Computed values

oxidative addition reaction Mo(C6H6)(CO)2 + CH4 → MoH(C6H6)(CH3)(CO)2 in the gas phase by ωB97X-D3(BJ) (remark: the path may end in a higher isomer of the product) => net atomic charge of Mo in the product from Hirshfeld population analysis 0.30 e
oxidative addition reaction MoBr4 + CH3OH → MoH(CH3O)Br4 in the gas phase by ωB97X-D3(BJ) => net atomic charge of Mo in the product from Hirshfeld population analysis 0.62 e